PBEsol gives orthorhombic TiNbC2 [Pmm2, no. 25] a near-Fermi-level density of states (DOS, window half-width ≈ 0.2 eV) of 0.829 states/eV per atom and a ⟨vF⟩ of 2.708 10⁵ m/s. HSE06 gives rhombohedral CaVO3 [R-3c, no. 167] (remark: doubtful: a missing or small moment may come from starting with too little spin, or none) a near-Fermi-level density of states (DOS, window half-width ≈ 0.2 eV) of 0.276 states/eV per atom. WC predicts that rock-salt hafnium carbide has a near-Fermi-level density of states (DOS, window half-width ≈ 0.2 eV) of 0.142 states/eV per atom. r²SCAN predicts that trigonal SrMgAu2Zn2 [P-3m1, no. 164] has a near-Fermi-level density of states (DOS, window half-width ≈ 0.2 eV) of 0.382 states/eV per atom. r²SCAN gives hexagonal Sc3CuGa5 [P-62m, no. 189] a near-Fermi-level density of states (DOS, window half-width ≈ 0.2 eV) of 0.420 states/eV per atom. r²SCAN gives orthorhombic NiCu5Sn2 [Amm2, no. 38] a near-Fermi-level density of states (DOS, window half-width ≈ 0.2 eV) of 0.356 states/eV per atom. PBEsol gives orthorhombic Ti3Mo3Al2 [Pmm2, no. 25] a near-Fermi-level density of states (DOS, window half-width ≈ 0.2 eV) of 1.332 states/eV per atom, a modulus of rigidity (Hill average) of 44.48 GPa, an aggregate Young's modulus Y (VRH) of 122.7 GPa, a VRH Poisson's ratio of 0.380, an isotropic aggregate VP of 5.912 km s⁻¹ and a speed of sound (shear waves, polycrystal) of 2.602 km s⁻¹. TM gives Ga-III [I4/mmm] a near-Fermi-level density of states (DOS, window half-width ≈ 0.2 eV) of 0.352 states/eV per atom, a ⟨vF⟩ of 17.39 10⁵ m/s, an isotropically averaged Drude plasma energy of 13.20 eV, an ωp (basal plane) of 12.74 eV, a ħω_p,c of 14.06 eV and an orientationally averaged ρλ figure of merit of 5.128 10⁻¹⁶ Ω m². vdW-DF-cx predicts that rhombohedral CuSnSbTe [R3m, no. 160] has a near-Fermi-level density of states (DOS, window half-width ≈ 0.2 eV) of 0.157 states/eV per atom and a ⟨vF⟩ of 4.930 10⁵ m/s. AM05 predicts that Ti3Ga5 [Pmmm] has a near-Fermi-level density of states (DOS, window half-width ≈ 0.2 eV) of 0.526 states/eV per atom. TM gives Mo3W [Pm-3n] (on the lattice of Ta3W) (remark: doubtful) a near-Fermi-level density of states (DOS, window half-width ≈ 0.2 eV) of 0.519 states/eV per atom. r²SCAN predicts that orthorhombic HfZr2MoN4 [Pmmm, no. 47] has a near-Fermi-level density of states (DOS, window half-width ≈ 0.2 eV) of 0.345 states/eV per atom. MS-PBEl predicts that tetragonal Hg5Cu [P4/mmm, no. 123] has a near-Fermi-level density of states (DOS, window half-width ≈ 0.2 eV) of 0.328 states/eV per atom. PBEsol+SOC gives tetragonal V2RhGa [P4/mmm, no. 123] a near-Fermi-level density of states (DOS, window half-width ≈ 0.2 eV) of 1.088 states/eV per atom. AM05 gives cubic Sc3ZrO [Pm-3m, no. 221] a near-Fermi-level density of states (DOS, window half-width ≈ 0.2 eV) of 1.436 states/eV per atom. LAK gives tetragonal Ge2C [I41/amd, no. 141] a near-Fermi-level density of states (DOS, window half-width ≈ 0.2 eV) of 0.062 states/eV per atom.